Simulation summary

* MoS2 (P63/mmc, no. 194), substitutional Cl impurity at the S site (Cl_S), at the defect's most favorable μ limit: r2SCAN+rVV10 with HSE06 band edges (remark: further charges may be stable; The perfect crystal gains by a distortion that a defect or a carrier set off in another calculation, so it is probably unstable at 0 K, and these numbers are for the undistorted form) formation energy with Fermi level at valence band top (charge +1) 0.47 eV, formation energy with Fermi level at valence band top (charge -1) 3.34 eV
* ordered TiPtSn0.5Si0.5 (Pm, no. 6), substitutional Ga impurity at the Si site (Ga_Si), Wyckoff position 1a at (0.25, 0, 0.24), chemical potentials most favourable to the defect: r2SCAN with HSE06 band edges formation energy with Fermi level in mid gap -0.31 eV